DFT results

Within PET-MAD-S 1.6 (machine-learned potential), Sn3CSi12 (Fmm2) (remark: doubtful: the cell and its end members may not have kept one structure) is found to have an energy of mixing from CSi3 and SnSi3 in the P-4m2 structure of 46.27 meV/atom.